- Ca2MgScS4 [P2/m, #10]: r²SCAN permittivity at 633 nm (ε1) 2.4, permittivity at 633 nm (ε2) 1.3
- PtSbP [P21/c]: r²SCAN permittivity at 633 nm (ε1) 23, permittivity at 633 nm (ε2) 23